[MS2] LiNbS3 in R3c, rhombohedral: atomic volume = 19.3 Å^3/atom
[PBEsol] AuInScZn in F-43m, cubic (remark: without LO-TO splitting): highest optical phonon frequency at Γ = 194 cm⁻¹
[PBEsol] CLaTi in Pmmn, orthorhombic: B_0 = 53 GPa
[PBEsol] Cd4Mg2STe5 in P3m1, trigonal: lowest ω_opt(Γ) (< 0 if imaginary) = 18.74 cm⁻¹
[r2SCAN] Ag2Au in I4/mmm, tetragonal, +3% equibiaxial strain in (001): strain component in the direction normal to (001) = -4.794 %
[LC-ωPBE] GeSi7 in Cm, monoclinic, -1.6% equibiaxial strain in (001) (remark: without LO-TO splitting): highest optical phonon frequency at Γ = 576 cm⁻¹
[rVV10] HfS10Ti4 in C2/m, monoclinic, (001) biaxial strain, ε_∥ = +1.6%, ε_⊥ = 0: E_strain = 4.399 meV/atom, average in-plane stress (tensile positive) = 2.098 GPa
[HSE06] Mg4O8SiTi in F-43m, cubic: calculated bandgap = 6.49 eV
[evGW0@r2SCAN] HgNaO4Sb in I-4, tetragonal: calculated lowest direct bandgap = 3.179 eV
[B3PW91] Ca3F8Pb in Pm-3m, cubic, +0.8% equibiaxial strain in (001): calculated lowest direct bandgap = 7.403 eV
[PET-OMAD-S (machine-learned potential)] Cd2NH in R-3m: atomic volume = 12.8 Å^3/atom
[PBEsol] ClCs2I3Mg in Immm, orthorhombic (remark: doubtful): hole conductivity effective mass (directional harmonic mean) = 3.759 m₀